{"formula": "ordered Li₃Sb₀.₅As₀.₅", "sg": "P4/mmm, tetragonal", "case": "superlattice, 1/1 stacking", "xc": "r²SCAN", "formation energy from the elements [eV/atom]": -0.77}
{"formula": "BaSrCaFeO₅", "sg": "Imm2, orthorhombic", "xc": "r2SCAN+rVV10", "remark": "doubtful: it includes the strain energy of another functional's geometry", "formation energy from the elements [eV/atom]": -2.66}
{"formula": "Pb₂TiSnO₆", "sg": "P4mm, tetragonal", "xc": "GGA-PBEsol", "formation energy from the elements [eV/atom]": -1.90}
{"formula": "Tl₂ZrCl₄IBr", "sg": "Cm, monoclinic", "xc": "PET-OMAD-S (machine-learned potential)", "formation energy from the elements [eV/atom]": -1.39}
{"formula": "stannite-type Cu₂ZnSiSe₄", "xc": "r²SCAN", "formation energy from the elements [eV/atom]": -0.49}
{"formula": "B₃AlN₃As", "sg": "Pm, monoclinic", "xc": "SCAN", "remark": "doubtful: it includes the strain energy of another functional's geometry", "formation energy from the elements [eV/atom]": -0.66}
{"formula": "BaWF₆", "sg": "Fm3̄m, cubic", "xc": "rSCAN", "formation energy from the elements [eV/atom]": -3.07}
{"formula": "InGa₂BAsP₃", "sg": "Cm, monoclinic", "xc": "MS1", "formation energy from the elements [eV/atom]": -0.14}
{"formula": "Ta3Pb", "sg": "P4/mmm", "xc": "r²SCAN", "formation energy from the elements [eV/atom]": 0.18}
{"formula": "Ca₂Zn₃O₅", "sg": "R3̄m, rhombohedral", "xc": "vdW-DF2", "remark": "doubtful: it includes the strain energy of another functional's geometry", "formation energy from the elements [eV/atom]": -2.19}
{"formula": "KNa2Ag3SbP", "sg": "R3m", "xc": "r²SCAN", "formation energy from the elements [eV/atom]": -0.37}
{"formula": "CsTlInNbTe4", "sg": "I222", "xc": "DFT-LDA", "remark": "doubtful: it includes the strain energy of another functional's geometry", "formation energy from the elements [eV/atom]": -0.35}